First-principles data

When an O atom (neighbours Ga at 1.84 Å (which has 4 O), Zn at 2.00 Å (4 O), In at 2.11 Å (5 O)) in a-InGaZnO4 model prepared by cooling at 270 K/ps (non-defective cell, melt-quench realization 1, spectrum broadened by 1 eV, photon energies calibrated using the experimental ZnO peak) is calculated with r²SCAN with a full core hole (remark: not checked against measurements; a learned potential made the glass), the peak cross-section of the O K-edge absorption (1st of 3 peaks) is 0.95 Mb, the peak cross-section of the O K-edge absorption (2nd of 3 peaks) is 0.86 Mb and the peak cross-section of the O K-edge absorption (3rd of 3 peaks) is 0.49 Mb.